compound	symmetry	theory	result
Y3CSe2	Fddd	DFT (r2SCAN)	average QTAIM atomic volume of Y 15.1 Å³; average QTAIM atomic volume of C 22.4 Å³; average QTAIM atomic volume of Se 30.3 Å³
GaSbS3	Pnma	r2SCAN+rVV10	average QTAIM atomic volume of Ga 12.2 Å³; average QTAIM atomic volume of Sb 22.5 Å³; average QTAIM atomic volume of S 26.3 Å³